rev-vdW-DF2 gives the elementary step BF2* + * → BF* + F* on Ir(100) a F-B bond length in the transition state (breaking bond) of 2.01 Å, a TS imaginary mode frequency with a frozen slab (absolute value) of 277 1/cm, a total net Bader charge of the adsorbed species in the TS geometry of -0.24 e and a ZPE correction to the forward barrier of -0.05 eV.